When a neutral missing Pt atom (VPt) (4-fold site) in Y2Pt3PdGe4 (space group P-4m2) (30-atom supercell) is calculated with r²SCAN, the mean outward displacement of first-shell atoms from the defect site is -0.112 Å and the maximum host-atom displacement is 0.114 Å.

We ran rev-vdW-DF2 on a neutral missing Ru atom (VRu) (11-fold site) in ZrRu6P4 (space group P-6m2) (33-atom supercell) and found that its electronic density of states near the Fermi level (within about 0.4 eV) is 0.437 states/eV per atom.